r2SCAN on HSE06 geometries run on hafnon (HfSiO₄), F substituting for O complexed with Ti substituting for Hf (F_O–Ti_Hf), charge -1, spin 1, about Cs symmetry, nucleus: O with 1 Si at 1.60 Å, 1 Hf at 2.17 Å and 1 Ti at 2.19 Å, 2.19 Å from the atom with the most spin, mean of 2 alike finished: ¹⁷O C_Q = -2.58 MHz, atomic spin population (Voronoi partitioning) = 0.024 electrons
ωB97M-V/SMD//B3LYP-D4 with 12 explicit outer waters run on proton dissociation step [TiCl(H₂O)₅]^2+ <=> [TiCl(OH)(H₂O)₄]^+ + H^+ in water (remark: this method missed its lab check; the method's mean absolute error on like measurements is 1.6 log units) finished: pKa (25 °C) = 0.2, standard reaction Gibbs energy at 25 °C = 0.9 kJ mol⁻¹
r2SCAN with a full core hole run on a-In-Zn-O (cation ratio In:Zn = 1:5), O atom (neighbours Zn at 1.91 Å (which has 4 O), Zn at 1.96 Å (4 O), Zn at 2.01 Å (4 O), Zn at 2.24 Å (4 O)), defect-free quenched configuration #4, spectral broadening 1 eV, measured ZnO peak used as the energy calibration standard (remark: not checked against measurements; a learned potential made the glass) finished: X-ray absorption cross-section σ at O K-edge peak 1 of 3 = 0.98 Mb, O K-edge absorption cross section at the 2nd of 3 peaks = 0.40 Mb, O K-edge XAS peak height (absolute cross section, 3rd of 3 peaks) = 0.39 Mb
r2SCAN+rVV10 run on amorphous InGaZnO4 with 6.9 OH per nm², band of the bend of OH bonded to two Zn (one mode per cell) at the reacting site before the step O-H* + WF6 → O-WF5* + HF, 1.2 nm² cell (remark: not checked against measurements; one small patch, and a learned potential made the glass) finished: IR intensity per cell with the field normal to the surface = 1.8 km/mol
transition-state theory with Eckart tunneling on PW6B95-D3(BJ)//ωB97X-D3(BJ) run on gas-phase reaction of SiH₂I₂ and Si(CH₃)₃(N(CH₃)₂) yielding SiHI₂N(CH₃)₂ and SiH(CH₃)₃ (remark: not checked against measurements) finished: log10 rate constant (cm3 molecule-1 s-1, 100 °C, high-P limit) = -28.8, log10 rate constant (cm3 molecule-1 s-1, 200 °C, high-P limit) = -26.3, log10 rate constant (cm3 molecule-1 s-1, 300 °C, high-P limit) = -24.7, log10 rate constant (cm3 molecule-1 s-1, 400 °C, high-P limit) = -23.5
optB86b-vdW on r2SCAN geometries run on NiAl [Pm3̄m], Ca substituting for Ni (Ca_Ni) (remark: not checked against measurements; may not be converged with the cell's size) finished: dissolution energy of Ca with elemental bulk Ca and Ni as reference states = 3.74 eV
r2SCAN meta-GGA run on RuAl [Pm-3m], H at a vacancy of Ru near Ru on Al's site (remark: it's magnetic in only some functionals) finished: H offset from the closest perfect-lattice Ru site = 1.30 Å
HSE06 hybrid DFT run on α-Al2O3 [R-3c], Sc on Al's site, charge -1, spin 1/2, about C1 symmetry, nucleus: O with 3 Al at 1.81 to 1.95 Å and 1 Sc at 2.19 Å, 2.19 Å from the atom with the most spin, the highest in isotropic coupling's size of 3 such finished: ¹⁷O principal hyperfine coupling constant (smallest in magnitude) = -5.87 MHz, intermediate-magnitude principal value of the ¹⁷O hyperfine tensor = -6.32 MHz, principal component of A(¹⁷O) with the largest absolute value = -10.7 MHz, core-polarisation term of the isotropic ¹⁷O HFCC = 0.49 MHz
HISS run on amorphous In-Ga-O (In:Ga = 1:2) containing one interstitial O₂ molecule, averaged over sites bordering voids (remark: a learned potential made the glass; not checked against measurements; it may sooner change its charge at most sites; a lower hop is often missed; one hop doesn't show how mobile it is; the sites that gave a value needn't be typical) finished: lowest single-hop diffusion barrier for O₂ (q = 0) = 1.66 eV
PBEsol ΔSCF on r2SCAN+rVV10 geometries run on bare Ru(0001) slab, Cl atom (bonded to Si, and to Ru of the surface; one of 2 alike) of intact adsorbed SiMeCl3, coverage 0.99 × 10¹⁴ cm⁻² (remark: its lab check passed, but had no case like this; at best metastable, as a reacted form is lower) finished: Cl 2p3/2 core-level binding energy relative to E_F (calibrated against one experimental peak) = 200.26 eV
rev-vdW-DF2 on r2SCAN+rVV10 geometries run on one Au atom on free-standing single-layer 1H-MoS₂ with 2 S vacancies at nearest separation across the two faces, at +4% (tensile) biaxial strain (remark: not checked against measurements; leaving the opening costs more) finished: barrier to cross the sheet from its landing position = 1.21 eV
RPBE//r2SCAN+rVV10 run on (110) facet of CuCl, ligand transfer Cl* + Hacnac → acnac* + HCl (acnac = 4-iminopent-2-en-2-olate), which hands acnac to a top Cu atom (originally bonded to 3 Cl), surface unit cell of 1.60 nm² (remark: r2SCAN+rVV10 missed its lab check on barriers; a higher saddle may lie on the way; no saddle was found; other bonds change too; the product has a lower form; the whole slab distorted, so it may not be the real surface) finished: effective barrier including desorption, defined as the largest rise from any state to a later state = 1.73 eV
HSE06 at r2SCAN's lattice run on AlN, Si substituting for Al complexed with Zr substituting for Al (Si_Al–Zr_Al), C1 geometry, q = +1 finished: average distance between the defect Si atom and 4 neighboring N atoms = 1.765 Å
PBE0-D3(BJ)/SMD//B3LYP-D4 run on acid hydrolysis of the Ta–O bond in the Ta₂O₅ cluster model TaO(OH)₂-OTaO(OH)₂ by aqueous H₃O⁺, hydrolysis reaction, 4 additional explicit waters, etchant concentration 1 mol/L (remark: this method missed its lab check; the change with temperature is unreliable; the metal has fewer neighbors than in many solids, so may react far more easily than its film; the metal may hold too few waters; ωB97M-V's barriers on metals are below measured ones; forms with a further bridge, which can be much lower, were left out) finished: log10(k_Eyring/s⁻¹) per bond at 80 °C with 1 mol/L etchant = 4.1, log10(k_Eyring/s⁻¹) per bond at 160 °C with 1 mol/L etchant = 5.7
HSE06 ΔSCF run on overlayer of Al₂O₃ on (001)-oriented InP terminated by indium atoms, P atom (bonded to 4 In at 2.60 to 2.69 Å; 2.6 Å from the defect's centre; 1.6 Å into the InP from the interface) at an In dangling bond (backed by two P and one O) (charge +1; 0.6 Å into the InP from the interface) in a stack (remark: atoms' shifts narrowly missed their lab check; one small model of the interface; the defect has rebonded away from its first site) finished: P 2p core-level shift relative to the same atom in the defect-free structure = 0.68 eV
transition-state theory on ωB97M-V//r2SCAN+rVV10 run on β-Si₃N₄(0001) with 6.0 surface NH₂ and 6.0 surface NH species per square nanometre, reaction N-SiH2Cl* + H → N-SiH2* + HCl (ligand's removal by a hydrogen atom; following N-H* + SiH2Cl2 → N-SiH2Cl* + HCl; the grafted Si is bonded to one NH of the surface), surface cell area 1.50 nm² (remark: not checked against measurements; a lower path may exist) finished: log10 of the gas-surface reaction rate in s⁻¹ per free site at a reactant gas pressure of 1 Torr and 100 °C = -7.4, log10 of the gas-surface reaction rate in s⁻¹ per free site at a reactant gas pressure of 1 Torr and 200 °C = -4.7, log10 of the gas-surface reaction rate in s⁻¹ per free site at a reactant gas pressure of 1 Torr and 300 °C = -2.9, log10 of the gas-surface reaction rate in s⁻¹ per free site at a reactant gas pressure of 1 Torr and 400 °C = -1.7
r2SCAN meta-GGA run on amorphous In-Ga-Zn-O (In:Ga:Zn = 1:1:4), O atom (neighbours Zn at 1.92 Å (which has 4 O), Zn at 2.04 Å (4 O), Ga at 2.08 Å (4 O), In at 2.12 Å (5 O); 2.49 Å from the defect) at an O vacancy (charge 0; the missing O was bonded to 2 Ga and 2 Zn; nearest metals Ga at 1.5 Å, Ga at 1.6 Å, Zn at 2.5 Å, Zn at 2.8 Å and Zn at 3.3 Å) (remark: such values missed their lab check; a learned potential made the glass; includes a lasting rearrangement of the glass) finished: C_Q(¹⁷O) = 1.68 MHz, asymmetry parameter of the nuclear quadrupole interaction = 0.41
r2SCAN on HSE06 geometries run on monoclinic HfO₂ [P2₁/c], Ca substituting for Hf complexed with F substituting for O (Ca_Hf–F_O), net charge 0, electron spin 1/2, host O site with 3 bonds to Hf averaging 2.08 Å, symmetry close to C1 (remark: this charge is never the stable one) finished: N↑ − N↓ summed over all Ca atoms = 0.01 electrons, N↑ − N↓ summed over all F atoms = 0.00 electrons, N↑ − N↓ summed over all Hf atoms = -0.02 electrons, N↑ − N↓ summed over all O atoms = 1.01 electrons
r2SCAN meta-GGA run on zirconium diboride [P6/mmm], B-site Zn finished: QTAIM atomic charge q(Zn) = -0.60 e, Zn site moment, m(Zn) = 0 Bohr magnetons, relaxation volume ΔV_rel = 10.1 Å3, shortest Zn-B interatomic distance = 2.00 Å
r2SCAN+rVV10 run on α-cristobalite SiO2(101) with 4.9 single silanols per nm², reaction In-O-H* + SiH3(NiPr2) → In-O-SiH3* + HNiPr2 (next cycle's ligand exchange; following O-H* + InMe3 → O-InMe2* + CH4 and then O-InMe2* + H2O → O-InMe(OH)* + CH4 and then O-InMe(OH)* + H2O → O-In(OH)2* + CH4; the grafted In is bonded to one O and one OH of the surface), 1.63 nm² cell (remark: the starting surface has a lower form; charges from the smooth valence density) finished: net Bader charge of the reacting Si at the TS = 2.68 e, net Bader charge of the reacting N at the TS = -1.41 e
r2SCAN+rVV10 on r2SCAN geometries run on an extra Mg atom in amorphous Nb2O5, Fermi level at mid-gap (remark: not checked against measurements; a learned potential made the glass) finished: minimum-energy charge state q = 2 e
r2SCAN+rVV10 on rescaled rev-vdW-DF2 geometries run on Hf substituted for one Ti atom 4.2 Å below the TiN(100) surface (remark: the same calculation in rev-vdW-DF2 missed its lab check on pure metals) finished: E_sub (Hf replacing Ti, solid Hf and Ti as references) = 0.22 eV
HSE06 hybrid DFT run on single Si vacancy in the near-interface region of Si₂N₂O on (001)-oriented Si, 3.5 Å from interface 1 into the Si, bonded to 4 Si atoms (remark: one site in one model; a nearby site is lower; a lower state of another sort isn't counted; a broken-symmetry spin state; this method missed its lab check) finished: E − E_v of Si for the vertical 0 → -1 transition = 0.95 eV, reorganisation energy released in charge state -1 after vertical charge transition from 0 = 0.20 eV, E − E_v of Si for the vertical -1 → 0 transition = 0.58 eV, reorganisation energy released in charge state 0 after vertical charge transition from -1 = 0.18 eV, ΔQ = (Σ m_i ΔR_i²)^½ between charge states 0 and -1 = 2.0 amu^½ Å
r2SCAN meta-GGA run on TiTaN₂ [I4₁/amd], Cd substituting for N (Cd_N), alloy with an ordered atomic arrangement finished: QTAIM atomic charge q(Cd) = -0.58 e, Cd site moment, m(Cd) = 0 Bohr magnetons, relaxation volume ΔV_rel = 18.5 Å3, shortest Cd-Ti interatomic distance = 2.37 Å, shortest Cd-Ta interatomic distance = 2.49 Å, shortest Cd-N interatomic distance = 2.71 Å